DFT results

1. Ge3Si3N8 [Pm], -0.75% uniaxial strain along [010]: PBEsol E_strained − E_unstrained 0.984 meV per atom, uniaxial tensile stress (negative in compression) -3.423 GPa
2. calcite-type ZnCO3, -3.6% strain along the [0001] axis, no transverse cell relaxation: AM05 E_strained − E_unstrained 5.883 meV per atom, uniaxial tensile stress (negative in compression) -5.665 GPa
3. rhombohedral ordered Mg0.5Zn0.5O [R-3m], under biaxial strain of +1% in the (0001) plane: rigid-ion Morse (force field) E_strained − E_unstrained 2.088 meV per atom, mean in-plane stress (negative in compression) 3.541 GPa
4. orthorhombic Co2Pt3PdNi2 [Pmm2], under biaxial strain of -3% in the (100) plane: MACE-MPA-0 (machine-learned potential) E_strained − E_unstrained 23.71 meV per atom, mean in-plane stress (negative in compression) -10.03 GPa
5. BiAlO3 [R3m], -1.2% biaxial strain in the (0001) plane: MACE-MPA-0 (machine-learned potential) E_strained − E_unstrained 3.800 meV per atom, mean in-plane stress (negative in compression) -4.437 GPa
6. orthorhombic perovskite BaTiO3, under biaxial strain of +0.5% in the (001) plane: rigid-ion Morse (force field) (remark: doubtful) E_strained − E_unstrained 0.691 meV per atom, mean in-plane stress (negative in compression) 1.712 GPa
7. PbCdSe2 [R-3m], +3% biaxial strain in the (0001) plane: SevenNet-0 (machine-learned potential) E_strained − E_unstrained 10.34 meV per atom, mean in-plane stress (negative in compression) 1.978 GPa
8. MgZr2TiBi2 [Immm], +2% biaxial strain in the (001) plane: MACE-MPA-0 (machine-learned potential) (remark: doubtful: it relaxed to a cell whose proportions differ from the given one's by over 8%) E_strained − E_unstrained 5.875 meV per atom, mean in-plane stress (negative in compression) 2.008 GPa
9. LiCuBr2, 2D form, -0.5% in-plane uniaxial strain perpendicular to the shortest lattice vector: LDA E_strained − E_unstrained -0.002 meV per atom, uniaxial stress (tension positive) -0.153 N/m
10. rhombohedral Ti2CN [R-3m], under biaxial strain of -2% in the (0001) plane: CHGNet 0.3.0 (machine-learned potential) E_strained − E_unstrained 9.024 meV per atom, mean in-plane stress (negative in compression) -7.376 GPa
11. trigonal LaYO3 [P-3m1], (10-10)-plane biaxial strain: +1%, cell clamped out of plane: PBEsol E_strained − E_unstrained 2.498 meV per atom, mean in-plane stress (negative in compression) 2.679 GPa
12. cubic BaZrO3 [Pm-3m], under biaxial strain of +3% in the (001) plane: AM05 E_strained − E_unstrained 26.69 meV per atom, mean in-plane stress (negative in compression) 9.166 GPa